First-principles data

formula, space group, method, result
KAgCrO4, P-3m1, r2SCAN+U, atomic volume 14.8 A^3/atom
Li2HfS3, P-3m1, r2SCAN+rVV10, density 4.07 g/cm³; E_coh 4.75 eV atom⁻¹; DOS at EF 0.336 per eV per atom
BaCoF4, Cmc21, DFT (PBE), calculated energy gap 0.75 eV
KC8Br, Pmmm, r2SCAN meta-GGA, atomic volume 15.3 A^3/atom